Simulation summary

Sn3CdSSe3 (No. 160) was studied in DFT-HSE06 (remark: doubtful: the cells may differ in a second way, such as a distortion that only some of them made, so their differences needn't come from the stated change), where its calculated Eg (direct) equals 0.349 eV.
ordered In0.75Ga0.25Se0.5S0.5 (No. 160) (+3% uniaxial strain along [11-20]) was studied in optB88-vdW, where its calculated Eg (direct) equals 0.231 eV.
fluorite-type SrCl2 (No. 225) (-4.5% biaxial strain in the (001) plane) was studied in DFT-r2SCAN, where its calculated Eg (direct) equals 5.719 eV. In the lab, unstrained SrCl2 (Fm-3m) shows a band gap of 7.5 eV.
2H-WS2 (+1.2% shear strain between [0001] and [11-20]) was studied in DFT (LDA), where its calculated Eg (direct) equals 1.746 eV. As measured, unstrained WS2 (P63/mmc) has a smallest direct gap of 2.0 eV (300 K, A exciton transition energy, exciton binding not added).
Within DFT-HSE06, Rb2ZrI6 (No. 225) is found to have a calculated Eg (direct) of 2.723 eV.
Within HSE06+D3(BJ), WSTe (No. 160) (-1% biaxial strain in the (0001) plane) is found to have a calculated Eg (direct) of 2.145 eV.
Fr2CdTe2 (Ibam) was studied in r2SCAN+SOC, where its calculated Eg (direct) equals 1.917 eV.
K2SrSnS4 (No. 121) (-1.5% biaxial strain in the (001) plane) was studied in DD-PBE0, where its calculated Eg (direct) equals 4.097 eV.
Zn2SSe (I-42d) was studied in evGW0@PBEsol, where its calculated Eg (direct) equals 2.895 eV.
Within DSH, YBiOS2 (No. 46) is found to have a calculated Eg (direct) of 2.462 eV.
Within DSH, Sr2ZnO3 (No. 71) is found to have a calculated Eg (direct) of 5.204 eV.
beta-Ga2O3 (+1% uniaxial strain along [010]) was studied in DFT-r2SCAN, where its calculated Eg (direct) equals 3.005 eV. As measured, unstrained Ga2O3 (β, monoclinic, C2/m) has a smallest direct gap of 4.76 eV.
Mg5SSeTe3 (R3m) (-0.8% uniaxial strain along [0001]) was studied in DFT-PBEsol, where its calculated Eg (direct) equals 1.634 eV.
Within DFT (LDA), RbAuO2 (No. 12) (on the lattice of KAuO2) is found to have a calculated Eg (direct) of 1.728 eV.
Within HSE03+SOC, AlInF4 (C2/c) is found to have a calculated Eg (direct) of 3.731 eV.
Within PBE0, ordered Sn0.5Si0.5HfO4 (No. 10) (on the lattice of SnGe2SiO8) is found to have a calculated Eg (direct) of 5.725 eV.